Formula; System; Theory; Remark; Result
clean Pd(111); etch step SF6(g) → F (on 1 Pd) + F (on 3 Pd) + SF4 (on 1 Pd), where the SF4 is held only through its F, with no bond from its S to the surface (SF6 breaking its S-F bond), A = 1.05 nm² per surface cell; r2SCAN+rVV10; r2SCAN+rVV10's magnetism here may be an artefact; "r(F-S) at the TS, bond broken 1.94 angstrom; ω_imag at the TS, lower bound on its absolute value 278 cm⁻¹"
NiSi(010) (clean surface, Pnma indexing, b = shortest axis); C atom (bonded to 3 H and S) of intact adsorbed MeSH, surface coverage 0.89 nm⁻²; RPBE ΔSCF on r2SCAN+rVV10 geometries; "its lab check passed, but had no case like this; the thin slab distorts; the surface is metastable, as it has a lower form; at best metastable, as a reacted form is lower"; C 1s core-electron binding energy (CEBE) from EF on a scale anchored to one measured line 285.42 eV
gaseous BCl2(NHtBu); name: (tert-butylamino)dichloroborane; ωB97M-V//ωB97X-D3(BJ); "not checked against measurements; the ion is at best metastable"; anion vertical electron detachment energy (VEDE) 0.98 eV
the reaction CH3C(C)O* → CH3CO* + C* on Co(0001); -; harmonic transition-state theory on rev-vdW-DF2; this method missed its lab check on barriers; "log10 of the forward rate constant in s⁻¹ at 200 °C 4.6; log10 of the forward rate constant in s⁻¹ at 300 °C 6.0; log10 of the forward rate constant in s⁻¹ at 400 °C 7.0; lg(k_rev/s⁻¹) at 300 °C, site-normalised, unit coverages 8.7"
isolated neutral Ar–Zn atom pair; lowest-energy electronic solution found, vs. two non-interacting atoms; scalar-relativistic MP2; not checked against measurements; "potential energy of interaction with the atoms 0.5 Å apart 1048.1 eV; potential energy of interaction with the atoms 0.6 Å apart 566.7 eV; potential energy of interaction with the atoms 0.7 Å apart 318.0 eV; potential energy of interaction with the atoms 0.8 Å apart 191.4 eV; potential energy of interaction with the atoms 0.9 Å apart 122.2 eV; potential energy of interaction with the atoms 1 Å apart 80.80 eV"
interstitial O in amorphous In-Ga oxide (In:Ga = 3:1); at a site where it rests at charge 0 as a peroxide ion, with O bonded to In at 2.13 Å, In at 2.32 Å, In at 2.38 Å, and O bonded to In at 2.14 Å, In at 2.15 Å; DFT (r2SCAN); "a learned potential made the glass; not checked against measurements, and a related check on crystals missed; one site in one model; includes a lasting rearrangement of the glass"; (0/-2) CTL above the VBM 0.54 eV
extra Co atom in porous organosilicate glass (SiCOH) with two methyl groups to three Si; ground-state site in each structural model, averaged over models; DD-PBE0 on r2SCAN geometries; "not checked against measurements; the glass is a bond-switching model"; (+2/+1) CTL above the VBM 4.91 eV
Cl substituting for Al at the coincidence interface of Al3Sc(111) with N-terminated TiN(111); one solute atom per 0.87 nm², matched at 1:4 surface cells, rotated by 0°, TiN strained by -3.4% and -3.4%; DFT (r2SCAN); "this method missed its lab check; an idealized interface, with no sites tried inside the TiN; the fracture surfaces are metastable; the conductor would break within itself first"; "Δ(2γ_int) per solute atom in the Rice-Wang model, solute on the Al3Sc fracture surface (negative = embrittling) -2.48 eV; segregation-induced change in W_sep per unit area (solute staying on the Al3Sc fracture surface) -0.46 J/m2"